compound  symmetry  system  method  density of states within about 0.4 eV of the Fermi level [states/eV per atom]
CuAuMg4  I422  neutral gold on the magnesium site (AuMg), simulation box of 48 atoms  SOGGA  0.362